| compound | method | remark | longest Si-I bond length within the adsorbate [Å] |
|---|---|---|---|
| SiI2CH2CHCH2 adsorbed on Si-terminated MnP-type RhSi(011) (axes b < a < c) | rev-vdW-DF2 | some starts fell apart, so it may be short-lived | 2.72 |